adatom-reconstructed clean Si(111)-2×2, reaction BH3(g) → BH2* + H* (dissociative adsorption; BH2 goes to the Si rest atom and H to the Si adatom) at an adatom and the nearest rest atom (bare Si and bare Si), in-plane supercell area 1.54 nm² by r²SCAN+rVV10 (remark: this method missed its lab check on barriers) -> activation barrier (from the adsorbed state) 0.68 eV, transition-state energy (relative to the separated reactants) -0.93 eV, reverse barrier 0.78 eV
quartz (silicon dioxide) (space group P3221), As–B complex (As_Si–B_Si), charge 0, C1 symmetry, local vibrational mode: the 3rd highest of 3, in a phonon gap by r²SCAN (remark: its lab check passed, but had no case like this; the structure may be metastable in r2SCAN) -> isotope shift of the harmonic wavenumber (¹⁰B in place of ¹¹B at the defect's B) 13.7 cm-1
amorphous gallium zinc oxide with an atomic Ga:Zn ratio of 1:5, Zn atom (neighbours O at 1.86, 1.88 and 1.92 Å; nearest metal Ga at 2.72 Å; 2.29 Å from the defect) at an O vacancy (charge +1; the missing O was bonded to 1 Ga and 3 Zn; nearest metals Ga at 1.8 Å, Zn at 2.3 Å, Zn at 2.3 Å, Zn at 2.4 Å and Zn at 3.5 Å) by LAK on r²SCAN geometries (remark: not checked against measurements; a learned potential made the glass; the isotropic part lacks core polarization; this form is never the stable one in HSE06) -> isotropic ⁶⁷Zn hyperfine coupling -9.5 MHz, principal ⁶⁷Zn hyperfine value (smallest in size) -2.8 MHz, principal ⁶⁷Zn hyperfine value (middle in size) -12.4 MHz, principal ⁶⁷Zn hyperfine value (largest in size) -13.2 MHz
single layer of SnS-type GeS, at +1% biaxial strain, in a form with the polar displacement turned along the zigzag axis, on the polar form's lattice by r²SCAN (remark: not checked against measurements) -> energy relative to the polar form 1000.30 meV per 4-atom cell
amorphous gallium zinc oxide with an atomic Ga:Zn ratio of 1:1, O atom (neighbours Ga at 1.82 Å (which has 3 O), Ga at 1.89 Å (4 O), Zn at 1.93 Å (3 O); 2.92 Å from the defect) at an O vacancy (charge +2; the missing O was bonded to 2 Ga and 2 Zn; nearest metals Ga at 2.5 Å, Zn at 2.6 Å, Zn at 3.0 Å, Ga at 3.1 Å and Zn at 3.1 Å) by LAK ΔSCF on r²SCAN geometries (remark: not checked against measurements; a learned potential made the glass; without the cell's charged background, about 0.2 eV higher per unit of positive charge) -> core-level O 1s binding-energy shift (relative to its element's mean in the defect-free film) 1.10 eV
InGaZnO4 (amorphous, low density, 4.75 g/cm³), O atom (neighbours Zn at 1.96 Å (which has 4 O), Zn at 2.03 Å (4 O), In at 2.08 Å (3 O), Zn at 2.22 Å (5 O); 3.09 Å from the defect) at an O vacancy holding one H (charge +1; as H on metal; the missing O was bonded to 1 In, 1 Ga and 1 Zn; nearest metals In at 2.0 Å, Zn at 2.0 Å, Ga at 3.4 Å, In at 3.6 Å and Zn at 4.1 Å) by HSE06 ΔSCF on r²SCAN geometries (remark: not checked against measurements; a learned potential made the glass; without the cell's charged background, about 0.2 eV higher per unit of positive charge) -> core-level O 1s binding-energy shift (relative to its element's mean in the defect-free film) 0.28 eV
C (space group Fd-3m), slip by 1/6[11-2] on (111), in the glide set, under 2% tensile biaxial strain in the plane by r²SCAN -> slip vector length 1.482 Å
monoclinic P21/c Hf0.5Zr0.5O2 with 6.25% cation-site Sc doping and 1.56% of O sites vacant for charge compensation, -1% biaxial strain relative to the polar phase's (111) plane, lowest-energy orientation for this phase, one Hf15Zr15Sc2O63 SQS cell by LDA (remark: not checked against measurements; the monoclinic phase is strongly distorted) -> theoretical band gap (counting any defect levels) 3.7 eV
bare Ru(0001), reaction Hthd → thd* + H* (by O-H scission; Hthd = 2,2,6,6-tetramethyl-3,5-heptanedione (enol)), 1.57 nm² cell, gas at 10 Pa by transition-state theory on r²SCAN+rVV10 (remark: this method missed its lab check on sticking probabilities; with estimated vibrations) -> log10 of the net rate per site in s⁻¹, ignoring competing reactions (150 °C) 4.3, log10 of the net rate per site in s⁻¹, ignoring competing reactions (250 °C) 4.2, log10 of the net rate per site in s⁻¹, ignoring competing reactions (350 °C) 4.2, log10 of the net rate per site in s⁻¹, ignoring competing reactions (450 °C) 4.2
amorphous Si3N4, surface groups: 4.3 NH2/nm² + 4.3 NH/nm², reaction OctPO3H2 → C8H18O3P* + H* (by O-H scission, opening one of the surface's Si-N bonds; OctPO3H2 = octylphosphonic acid), in-plane cell area 2.33 nm² by rev-vdW-DF2//r²SCAN+rVV10 (remark: r2SCAN+rVV10 missed its lab check on barriers; a higher saddle may lie on the way; its edge-sharing tetrahedra may be unusually reactive; one patch of a glass that a learned potential made; the slab has a lower form) -> activation barrier (from the adsorbed state) 0.09 eV, transition-state energy (relative to the separated reactants) -1.64 eV, largest barrier from a minimum on the path itself 0.20 eV
surface reaction CHNC(CH3)NC* + O* ⟶ CNC(CH3)NC* + OH* on the Co(0001) slab by harmonic transition-state theory on r²SCAN+rVV10//rev-vdW-DF2 (remark: the same calculation in rev-vdW-DF2 missed its lab check on barriers; its magnetic state may differ from rev-vdW-DF2's) -> log10 of the forward rate constant in s⁻¹ (200 °C, per site at unit coverages) 1.6, log10 of the forward rate constant in s⁻¹ (300 °C, per site at unit coverages) 3.8, log10 of the forward rate constant in s⁻¹ (400 °C, per site at unit coverages) 5.4, log10 of the backward rate constant in s⁻¹ (300 °C, per site at unit coverages) -1.4
near-interface oxygen vacancy in a-HfO2/a-InGa3Zn2O8, 0.2 Å into the amorphous HfO2 from interface 1, total charge +2, reaction: H in the O vacancy + H on a nearby anion → the vacancy + H2 by HSE06 (remark: one path at one site in one model; an end point may not be fully relaxed; the reactants have a lower arrangement; not checked against measurements) -> forward barrier 0.29 eV
Mo(OH)Cl3(ads) → MoOCl3(ads) + H(ads) on the Mo(110) surface by harmonic transition-state theory on r²SCAN+rVV10//rev-vdW-DF2 (remark: the same calculation in rev-vdW-DF2 missed its lab check on barriers) -> log10 of the forward rate constant in s⁻¹ (200 °C) 5.0, log10 of the forward rate constant in s⁻¹ (300 °C) 6.4, log10 of the forward rate constant in s⁻¹ (400 °C) 7.4, log10 of the backward rate constant in s⁻¹ (300 °C, per site at unit coverages) -2.6
hydroxylated (010)-oriented β-Ga2O3 surface with 5.8 × 10¹⁴ terminal and 5.8 × 10¹⁴ bridging OH per cm², band of the O-H stretch of hydrogen-bonded OH bonded to Ga (2 modes per cell), 1.4 nm² per periodic cell by PBEsol -> mean length of the stretching bonds 0.997 Å
the reaction Nb(N(CH3)2)3* → Nb(N(CH3)2)2* + N(CH3)2* on Si-terminated NbSi2(10-12) by r²SCAN+rVV10//rev-vdW-DF2 (remark: the same calculation in rev-vdW-DF2 missed its lab check; the surface itself rearranges; the barrier may be too low, as DFT didn't follow the whole path) -> activation barrier from the adsorbed reactant 0.99 eV
amorphous In-Ga-Zn-O (In:Ga:Zn = 2:2:1), O atom (bonded to 2 In, 1 Ga and 1 Zn at 1.96 to 2.30 Å), quenched, defect-free, sample ID 5 by LAK on r²SCAN geometries (remark: such values missed their lab check; a learned potential made the glass) -> quadrupole coupling C_Q of ¹⁷O 1.44 MHz